compound & symmetry & theory & shear modulus [GPa] & Young's modulus [GPa] \\
\hline
NaCr2RhO8 & C2/m & r2SCAN+U & 30 & 73 \\
titanium molybdenum carbide (Ti$_3$Mo$_4$C$_7$) & R3 & r²SCAN & 173 & 436 \\
TiTaRu$_2$ intermetallic & Fm-3m & PBEsol & 82 & 222 \\
HfCl2 & P63/mmc & r2SCAN+D4 & 24 & 59 \\
Hf$_2$Ti$_3$GeO$_{12}$ & P-1 & r²SCAN & 91 & 237 \\
zirconium indium carbide (Zr$_4$InC$_3$) & P6$_3$/mmc & PBEsol & 114 & 278 \\
Ca$_2$PO$_3$N & Pnma & r²SCAN & 49 & 127 \\
tetragonal Nb$_2$BaKO$_5$F & P4/mmm & r²SCAN & 88 & 223 \\